Formula	Space group	System	Functional	Remark	Result
MgCd2S2Te	P3m1, trigonal	biaxially strained by +4.5% in the (0001) plane, cell otherwise fixed	HSE	-	mean nearest-neighbour distance 2.637 angstrom; shortest Te–neighbor distance in the first coordination shell 2.816 angstrom; maximum distance from Te to its first-shell neighbors 2.854 angstrom
Mg2Co3In	Cmmm	on the lattice of Mg2Rh3In	GGA-PBEsol	doubtful	mean nearest-neighbour distance 2.696 angstrom; mean Co-site bond distance (CN = 8) 2.701 angstrom
ordered SrS0.25Se0.75	Cmmm, orthorhombic	cell parameters taken from Ba4SSe3	r²SCAN	-	mean nearest-neighbour distance 3.279 angstrom; mean Sr-site bond distance (CN = 6) 3.296 angstrom
BaAg2Se2	I4/mmm, tetragonal	cell parameters taken from BaAg2S2	r²SCAN	-	mean nearest-neighbour distance 2.830 angstrom; mean Se-site bond distance (CN = 4) 2.709 angstrom
NaHf2N3	P-3m1, trigonal	biaxially strained by +1% in the (0001) plane, cell otherwise fixed	HSE	-	mean nearest-neighbour distance 2.239 angstrom; shortest Na–neighbor distance in the first coordination shell 2.606 angstrom; maximum distance from Na to its first-shell neighbors 2.606 angstrom
MgSiO3 post-perovskite	Cmcm	+3.38% shear strain between [010] and [100]	HSE	-	mean nearest-neighbour distance 1.831 angstrom; shortest O–neighbor distance in the first coordination shell 1.784 angstrom; maximum distance from O to its first-shell neighbors 1.812 angstrom
Cd3Zn3Se2Te4	Cm	on the lattice of Cd3Zn3S2Te4	r²SCAN	-	mean nearest-neighbour distance 2.566 angstrom; mean Se-site bond distance (CN = 4) 2.573 angstrom
Fe6SnGe	P4/mmm	on the lattice of Fe6GaGe	r²SCAN	-	mean nearest-neighbour distance 2.539 angstrom; mean Sn-site bond distance (CN = 12) 2.618 angstrom
NbB4	Immm, orthorhombic	cell parameters taken from CrB4	r²SCAN	-	mean nearest-neighbour distance 1.759 angstrom; mean Nb-site bond distance (CN = 12) 2.178 angstrom
SrO	P63mc, hexagonal	cell parameters taken from BaO	r²SCAN	doubtful: two programs disagree under PBEsol	mean nearest-neighbour distance 2.475 angstrom
TiCu3	Fm-3m, cubic	cell parameters taken from VCu3	r²SCAN	-	mean nearest-neighbour distance 2.491 angstrom; mean Ti-site bond distance (CN = 8) 2.491 angstrom
MgCu2GeSe4	I-42m, tetragonal	uniaxial ε_[001] = +3%, ε⊥ = 0	r²SCAN	-	mean nearest-neighbour distance 2.450 angstrom; shortest Cu–neighbor distance in the first coordination shell 2.434 angstrom; maximum distance from Cu to its first-shell neighbors 2.434 angstrom